DFT results

Calculations on the reaction Al(CH3CH(CH2)CH3)2(dmap)* → Al(CH3CH(CH2)CH3)(dmap)* + CH3CH(CH2)CH3* on Al/Cu-terminated η2-CuAl(001) (axes b < c < a) (dmap: 1-dimethylamino-2-propoxide) with RPBE//rev-vdW-DF2 (remark: this method puts whole depositions too far uphill) yield a reaction energy (each species adsorbed separately) of -0.56 eV. With rev-vdW-DF2//r2SCAN+rVV10, we obtain for the etch step *TaO + *F → TaOF(g) (the Ta is an adatom, and takes F from the terrace) on F-covered Ta(110) (0.8 F atoms per nm² on the terrace) (1.23 nm² cell) (remark: not checked against measurements; its electronic state is in doubt) a reaction energy (to the separated products) of 4.99 eV, a reaction energy (to the adsorbed products, before desorption) of -0.44 eV and a reaction energy (to the adsorbed product in its lowest form found) of -0.60 eV. Calculations on the etch step F2(g) → 2 F (together on the site's own Ge), with the surface's Ge-Ge (the named bond) and Ge-Ge (the named bond) parted, which frees GeBr2F2 (the first reaction of F2 near the Ge-Ge back bond of (*Ge)2GeBr2; once the site has reacted with 1 Br2) on Ge(111) with a full layer of Br, one on each top Ge atom (1.25 nm² cell) with RPBE//r2SCAN+rVV10 (remark: not checked against measurements; an adsorbed atom starts beneath the surface; includes the strain of a crowded layer) yield a reaction energy (from the separated reactants to the product) of -8.65 eV. With r2SCAN+rVV10, we obtain for the etch step (*Ge)SiH3 + *Ge-H → *Ge + *Ge + SiH4(g) (SiH4 leaving, with a neighbour's H; once the site has reacted with 2 H2) on H-terminated Si0.5Ge0.5(100)-(2×1) with one H per dimer atom (at the Si that starts bonded to H at 1.48, H at 1.48, H at 1.49 and Ge at 2.39 Å, whose 2.39 Å bond breaks, 1.22 nm² cell) (remark: this method missed its lab check on desorption; may include the relief of strain in an etched pit; one random arrangement of the alloy) a reaction energy (to the separated products) of 1.10 eV and a desorption energy of the gaseous product of 0.26 eV. Calculations on the elementary step HI* → H* + I* over the silicon-terminated (112) facet of tetragonal MoSi2 with oxygen preadsorbed at 14.5 atoms nm⁻² (1.24 nm² cell) with r2SCAN+rVV10//rev-vdW-DF2 (remark: not checked against measurements; the surface itself rearranges; an adsorbed state may be short-lived; the layer rearranges into a lower form than its reference; the layer has a lower arrangement that the search missed; may include a further rebuilding of the surface) yield a reaction energy (each species adsorbed separately) of -2.78 eV. Calculations on loss of a C atom from CHC(C)CHCHC* to the Al-terminated Ni2Al3(10-11) surface, leaving CHCCHCHC* + C* with rev-vdW-DF2 (remark: not checked against measurements) yield a reaction energy (each species adsorbed separately) of -0.79 eV. With optB88-vdW//rev-vdW-DF2, we obtain for SiH4* → SiH3* + H* on I-precovered, Si-terminated Mo3Si(110) (6.7 I/nm²) (1.35 nm² cell) (remark: not checked against measurements; an adsorbed state may be short-lived) a reaction energy (each species adsorbed separately) of 0.49 eV. With RPBE//rev-vdW-DF2, we obtain for Si2Cl6* → SiCl2SiCl3* + Cl* on the Si-terminated Mo5Si3(110) surface (remark: not checked against measurements) a reaction energy (each species adsorbed separately) of -0.73 eV. With r2SCAN+rVV10//rev-vdW-DF2, we obtain for the surface reaction CO2* → CO* + O* over θ-CuAl2(101) (Al/Cu termination) (remark: not checked against measurements) a reaction energy (each species adsorbed separately) of -0.88 eV. Calculations on the cleavage of SiH3N(C(CH3)(NCH(CH3)2))(CH(CH3)2)* into N,N'-diisopropylacetamidinate (iPr-amd*) and SiH3* on Ni/Si-terminated NiSi(010) in the b < a < c setting (iPr-amd: N,N'-diisopropylacetamidinate) with optB88-vdW//rev-vdW-DF2 (remark: not checked against measurements; a lower, chelated state may have been missed; a pose with a barely broken bond is lower) yield a reaction energy (each species adsorbed separately) of -0.67 eV. Calculations on the TaNBr4(a) → TaBr4(a) + N(a) step on an ε-TaN(10-11) slab terminated by N with r2SCAN+rVV10//rev-vdW-DF2 (remark: this method puts whole depositions too far uphill) yield a reaction energy (each species adsorbed separately) of 0.31 eV. With r2SCAN+rVV10, we obtain for the etch step (*O)4Si + HF(g) → (*O)3SiF + *OH (HF breaking the Si-O back bond) on bare α-quartz SiO2(0001), closed by siloxane bridges (1.44 nm² cell) (remark: not checked against measurements) a reaction energy (from the separated reactants to the product, at the best site found) of -1.11 eV. Calculations on the reaction AlMe2* → AlMe* + Me* (further dissociation; following AlMe3 → AlMe2* + Me*; the grafted Al is bonded to three O of the surface) on bare α-Al2O3(0001) (1.37 nm² cell) with ωB97M-V//r2SCAN+rVV10 (remark: not checked against measurements; other bonds change too) yield a reaction energy of -0.39 eV. Calculations on AlH(CH3)2* → Al(CH3)2* + H* on I-precovered, Al-terminated Al3Ta(110) (5.7 I/nm²) (1.4 nm² cell) with RPBE//rev-vdW-DF2 (remark: this method puts whole depositions too far uphill; an adsorbed state may be short-lived) yield a reaction energy (each species adsorbed separately) of -0.92 eV. With rev-vdW-DF2, we obtain for *CH3CH → *CH2CH + *H over Rh(100) (remark: not checked against measurements) a reaction energy (each species adsorbed separately) of -0.31 eV. With optB88-vdW//rev-vdW-DF2, we obtain for the reaction Ir(cyclo[CH2CHCHCHCHCH])(EtCp)* → Ir(EtCp)* + cyclo[CH2CHCHCHCHCH]* on Ir(100) (remark: this method puts whole depositions too far uphill; an adsorbate's ring lies on the surface, and has nearly left its metal) a reaction energy (each species adsorbed separately) of -1.28 eV.